Simulation summary

When a single gas-phase pair of neutral He and Tl atoms (lowest state found, E(AB) − E(A) − E(B)) is calculated with scalar-relativistic LDA (remark: not checked against measurements; lacks spin-orbit coupling, which matters here), the potential energy of interaction with the atoms 1.2 Å apart is 11.48 eV, the potential energy of interaction with the atoms 1.3 Å apart is 7.702 eV, the potential energy of interaction with the atoms 1.4 Å apart is 5.200 eV, the potential energy of interaction with the atoms 1.5 Å apart is 3.521 eV, the potential energy of interaction with the atoms 1.6 Å apart is 2.381 eV and the potential energy of interaction with the atoms 1.8 Å apart is 1.065 eV.